Computed values

formula	symmetry	case	theory	remark	result
the reaction NH3* → NH2* + H* on Mo(110) precovered with 10.7 F per nm²	-	1.12 nm² cell	harmonic transition-state theory on RPBE//rev-vdW-DF2	the layer has a lower arrangement that the search missed; the barrier may be too high, as the path starts above the reactants' lowest state	base-10 logarithm of the forward reaction rate constant in s⁻¹ at 200 °C 4.1; base-10 logarithm of the forward reaction rate constant in s⁻¹ at 300 °C 5.6; base-10 logarithm of the forward reaction rate constant in s⁻¹ at 400 °C 6.6; lg(k_rev/s⁻¹) at 300 °C, site-normalised, unit coverages 2.2
the gas-phase dissociative ionization e⁻ + Rh(allyl)(CO) → Rh(allyl) + CO⁺ + 2 e⁻	-	-	B2GP-PLYP-D3(BJ)//ωB97X-D3(BJ)	not checked against measurements	thermochemical threshold Eth(0 K) 16.14 eV
ZrO2	Pca21	Ca on Zr's site	HSE06	the host's gap may be too narrow	transition level ε(2−/0) measured from the VBM 1.14 eV; transition level ε(2−/0) measured down from the CBM 4.39 eV
TaN	P-6m2	free-standing 0.43 nm thick (0001) film, 3 atomic layers, both faces Ta-terminated, 300 K, current along [1-100]	RPBE on rescaled r2SCAN geometries	not checked against measurements; functionals differ widely on its moments	width-normalised ballistic conductance for a chemical potential shift of -0.2 eV 9.64 G₀/nm; width-normalised ballistic conductance for a chemical potential shift of -0.1 eV 8.85 G₀/nm; width-normalised ballistic conductance for a chemical potential shift of +0.1 eV 5.90 G₀/nm; width-normalised ballistic conductance for a chemical potential shift of +0.2 eV 4.72 G₀/nm
cerium-doped wurtzite Zn0.67Mg0.33O (2.08% of the cation sites) with 2.08% compensating cation vacancies	-	no applied stress, one SQS realization with cell contents Zn30Mg16CeO48	r²SCAN	not checked against measurements	piezoelectrically stiffened longitudinal sound velocity along the c axis 6.70 km/s
gas-phase dissociative electron attachment e⁻ + Mg(SMe)2 → Mg(SMe)⁻ + SMe	-	-	PBE0-D3(BJ)//ωB97X-D3(BJ)	not checked against measurements	thermochemical threshold Eth(0 K) 1.73 eV
N_O in amorphous In-Ga-Zn-O (In:Ga:Zn = 2:3:1)	-	oxygen position formerly bound to two gallium atoms at 1.88 and 2.02 Å, zinc at 2.12 Å and indium at 2.22 Å	DD-PBE0	a learned potential made the glass; not checked against measurements, and a related check on crystals missed; a single hole may be bound too weakly; one site in one model	effective Hubbard correlation energy U of the defect 0.17 eV
NH2⁻ + TaF4 fragmentation channel in DEA to gaseous TaF4(NH2)	-	-	r2SCAN-D4//ωB97X-D3(BJ)	not checked against measurements	thermochemical threshold Eth(0 K) 3.60 eV